unmodified copper (100), ordered monolayer of the phosphonic acid C12H27O3P (R-PO(OH)2 → RPO3H* + ½ H2, R = dodecyl), molecular coverage 4.51 nm⁻², 2 per periodic cell / BEEF-vdW on rev-vdW-DF2 geometries (remark: this kind of calculation missed its lab check; such changes were mostly too negative) / WF shift vs. uncoated substrate: -0.66 eV